DFT results

compound & space group & theory & free-carrier plasma frequency [eV] & root-mean-square Fermi velocity [×10⁵ m/s] & ρ_0 × λ [×10⁻¹⁶ Ω m²] & ω_p,min [eV] & largest intraband plasma frequency [eV] & ρ × λ (best axis) [×10⁻¹⁶ Ω m²] \\
\hline
Zr4TiN5 & I4/m & r²SCAN & 7.42 & 8.11 & 7.54 & 7.11 & 8.02 & 6.71 \\
Sc2Fe3Pt & P63/mmc & r²SCAN & 2.88 & 2.92 & 21.2 & 2.86 & 2.92 & 20.2 \\
Ti6VIr5 & Cmmm & r²SCAN & 4.06 & 4.68 & 14.2 & 2.90 & 5.55 & 7.70 \\
NiCu5Al2 & Pbam & r²SCAN & 6.64 & 7.26 & 8.57 & 6.28 & 6.96 & 8.13 \\
Pd2PtSn8 & P-1 & r²SCAN & 3.79 & 5.42 & 20.2 & 3.37 & 4.10 & 17.6 \\
LaB2C & R-3m & r²SCAN & 3.57 & 4.58 & 18.6 & 2.65 & 3.96 & 15.4 \\
NbRuGa & P-62m & r²SCAN & 2.28 & 2.54 & 32.4 & 2.15 & 2.33 & 29.8 \\
Zr3Mn2Fe & P4/mmm & r²SCAN & 4.78 & 4.09 & 9.47 & 3.77 & 5.21 & 8.03 \\
Hf2Co2Ni & Immm & r²SCAN & 2.75 & 2.38 & 17.0 & 2.47 & 2.97 & 15.0 \\
NbRhZn & P-62m & r²SCAN & 3.77 & 3.14 & 11.9 & 3.09 & 4.85 & 7.30 \\
La4Rh & Pm & r²SCAN & 1.57 & 1.72 & 36.7 & 1.53 & 1.61 & 35.3 \\
Y2Ir3Ge & P63/mmc & r²SCAN & 3.31 & 3.50 & 17.1 & 2.75 & 4.22 & 11.5 \\
Rb2HgBr & Cmcm & r2SCAN+rVV10 & 2.59 & 5.06 & 41.6 & 0.60 & 3.71 & 21.9 \\
Co6Pt12Cu & R-3 & r²SCAN & 3.49 & 2.89 & 15.0 & 3.35 & 3.75 & 13.7 \\
VFeCu & Cmcm & r²SCAN & 4.37 & 4.03 & 11.2 & 3.10 & 5.23 & 8.01 \\
CoRh2Ga3 & P4/mmm & r²SCAN & 4.03 & 5.42 & 18.5 & 3.97 & 4.05 & 18.0 \\
Sr2Al2Br & R-3m & r2SCAN+rVV10 & 2.24 & 4.06 & 40.6 & 1.49 & 2.53 & 31.9 \\
LaNiIn2 & Cmcm & r²SCAN & 3.34 & 3.92 & 18.9 & 3.13 & 3.70 & 14.8 \\
Ca8Pt2In & C2/m & r²SCAN & 2.44 & 3.44 & 30.3 & 2.27 & 2.73 & 25.0 \\
Cu3Ga & I4/mmm & r²SCAN & 9.28 & 12.1 & 6.98 & 9.28 & 9.29 & 6.98 \\
DyAl2Si2 & P-3m1 & r²SCAN & 4.83 & 7.79 & 17.5 & 1.71 & 5.80 & 12.4 \\
Ag3Zn2In2 & P-1 & r²SCAN & 6.96 & 11.9 & 12.6 & 6.41 & 7.53 & 11.2 \\
LaAuSi3 & I4mm & r²SCAN & 5.05 & 8.03 & 17.0 & 3.29 & 5.73 & 13.7 \\
Sc4InGaC2 & P-6m2 & r²SCAN & 4.07 & 5.67 & 23.0 & 0.38 & 4.98 & 15.4 \\
CaMg2Ge & P4/nmm & r²SCAN & 3.27 & 8.52 & 39.9 & 0.95 & 3.95 & 27.4 \\
Sc2Ru5B2Sb & P4/mbm & r²SCAN & 3.58 & 3.63 & 16.2 & 2.43 & 5.16 & 8.80 \\
CaInSn2 & P4/mmm & r²SCAN & 7.29 & 10.7 & 11.1 & 6.18 & 7.79 & 9.92 \\
PtAu2Zn7 & P3m1 & r²SCAN & 7.08 & 11.0 & 11.4 & 6.19 & 7.48 & 10.1 \\
ScZr2Ir3 & P4/mmm & r²SCAN & 6.03 & 6.39 & 8.95 & 3.96 & 6.83 & 6.96 \\
Hf4Cr2In5 & P2/m & r²SCAN & 2.83 & 4.27 & 29.2 & 1.77 & 4.09 & 15.2 \\
Sr2LaNi4Ga2 & C2/m & r²SCAN & 3.28 & 3.84 & 18.8 & 2.16 & 4.38 & 12.1 \\
CaAu6Zn6 & P6/mmm & r²SCAN & 5.28 & 7.97 & 15.8 & 4.94 & 5.91 & 13.7 \\